First-principles data

[rSCAN] BiBr3 [P-31m], sheet, 1 layer thick: electron affinity = 4.2 eV
[DFT-LDA] chalcopyrite GaCuSe2 (1 1 0) surface [I-42d], 5.9 Å thick: electron affinity = 4.9 eV; vs measured: GaCuSe2 (I-42d): electron affinity 4 eV
[DFT (PBEsol)] ZrGeO4 [I41/a], (001) surface, 10.5 Å film: electron affinity = 3.8 eV
[LAK] NaZnP [P4/nmm], (100) surface, 12.0 Å film: electron affinity = 2.6 eV
[r2SCAN meta-GGA] ordered Mg0.2Zn0.8S, (11-20) film, roughly 8 angstroms thick, using the ordered phase's crystallographic axes, outermost sulfur atoms replaced by tellurium: electron affinity = 3.1 eV
[DFT (PBEsol)] ordered Hf0.5Ti0.5O2 (0 1 0) surface [P2_1/m], 7.3 Å thick: electron affinity = 4.0 eV
[DFT (PBE)] Si2CGe [P3m1], (11-20) surface, 3.5 Å film: electron affinity = 4.4 eV
[r²SCAN+D3(BJ)] HfTiS4 [C2/c], sheet, 2 layers: electron affinity = 5.6 eV
[r²SCAN+D3(BJ)] 3R-WS2 [R3m], sheet, 3L (remark: doubtful): electron affinity = 4.0 eV
[r2SCAN meta-GGA] Cd2SiO4 (0 1 0) surface [Pbam], 9.7 Å thick: electron affinity = 4.2 eV
[rev-vdW-DF2] PbV2O6 [C2/m], sheet, 2 layers: electron affinity = 5.8 eV
[DFT (PBEsol)] Ga3As2Sb (11-20) surface [P3m1], 4.1 Å thick: electron affinity = 3.8 eV